Computed values

WSi₂N₄/BiBrTe van der Waals heterostructure | r²SCAN+rVV10 with HSE06 band edges (remark: this method failed a lab check: barrier for holes) | band offset VBM(BiBrTe) − VBM(WSi₂N₄): -0.193 eV
InOCl/MgAl₂S₄ van der Waals heterostructure | r²SCAN+rVV10 with HSE06 band edges (remark: this method failed a lab check: barrier for holes) | band offset VBM(MgAl₂S₄) − VBM(InOCl): 2.81 eV
GeBi₂Te₄/MoSe₂ van der Waals heterostructure | r²SCAN+rVV10 with HSE06 band edges (remark: this method failed a lab check: barrier for holes) | band offset VBM(MoSe₂) − VBM(GeBi₂Te₄): -0.249 eV
MoSeTe/Mo₀.₇₅W₀.₂₅S₂ van der Waals heterostructure | r²SCAN+rVV10 with HSE06 band edges (remark: this method failed a lab check: barrier for holes) | band offset VBM(Mo₀.₇₅W₀.₂₅S₂) − VBM(MoSeTe): -1.10 eV
CdI₂/PtTeSe van der Waals heterostructure | r²SCAN+rVV10 with HSE06 band edges (remark: this method failed a lab check: barrier for holes) | band offset VBM(PtTeSe) − VBM(CdI₂): 1.06 eV
WSeTe on MoTe2 | r²SCAN+rVV10 with HSE06 band edges (remark: this method failed a lab check: barrier for holes) | band offset VBM(MoTe₂) − VBM(WSeTe): -0.371 eV
ZrSSe/PtSeTe van der Waals heterostructure | r²SCAN+rVV10 with HSE06 band edges (remark: unreliable, as it has next to no gap; this method failed a lab check: barrier for holes) | band offset VBM(PtSeTe) − VBM(ZrSSe): 1.21 eV
MoTe₂/GaTe van der Waals heterostructure | r²SCAN+rVV10 with HSE06 band edges (remark: this method failed a lab check: barrier for holes) | band offset VBM(GaTe) − VBM(MoTe₂): -0.553 eV
MgCl₂/GeSe van der Waals heterostructure | r²SCAN+rVV10 with HSE06 band edges (remark: this method failed a lab check: barrier for holes) | band offset VBM(GeSe) − VBM(MgCl₂): 4.24 eV
ZrNI/MgAl₂Se₄ van der Waals heterostructure | r²SCAN+rVV10 with HSE06 band edges (remark: this method failed a lab check: barrier for holes) | band offset VBM(MgAl₂Se₄) − VBM(ZrNI): -0.00975 eV
SnSb₂Te₄/BiBrTe van der Waals heterostructure | r²SCAN+rVV10 with HSE06 band edges (remark: this method failed a lab check: barrier for holes) | band offset VBM(BiBrTe) − VBM(SnSb₂Te₄): -0.922 eV
GeI₂/GeH van der Waals heterostructure | r²SCAN+rVV10 with HSE06 band edges (remark: this method failed a lab check: barrier for holes) | band offset VBM(GeH) − VBM(GeI₂): 1.13 eV